{"formula": "CoNi3Si2", "sg": "P-3m1", "xc": "DFT (r2SCAN)", "largest atomic moment [μB]": 1.17, "magnetisation [T]": 0.00, "size of the spin polarisation at Fermi level [%]": 0.0, "lead of parallel spins over the best other order [meV per magnetic atom]": -7}
{"formula": "ordered InBr0.5Cl0.5", "sg": "Amm2", "xc": "HSEsol", "volume [Å³ per atom]": 29.7}